Simulation summary

* TlPrTe₂ in #166, carriers: electrons: PBEsol, with HSE06's band energies HSE06 electron DOS effective mass 1.86 m_0
* NaSbTe₂ in #166, carriers: electrons: PBEsol, with HSE06's band energies HSE06 electron DOS effective mass 0.25 m_0